crystal, symmetry, method, remark, result, expt.
Cs4H4TeS3, Cm, DFT (PBEsol), without LO-TO splitting, ω_max(Γ) 3958 cm⁻¹, -
LaYGaSi (lanthanum yttrium gallium silicide), Amm2, SCAN, -, mean atomic volume 24.7 Å³/atom, -
TiIr intermetallic, Cmmm, rMS-RPBEl, -, electronic DOS in a window of about ±0.4 eV centered on the Fermi energy 0.672 states/eV per atom, -
Zn3Ag intermetallic, Cmmm, hybrid DFT (HSE06), -, formation energy from the elements -0.01 eV per atom, Zn3Ag (P63/mmc): formation enthalpy -21.8 kJ/mol (298 K)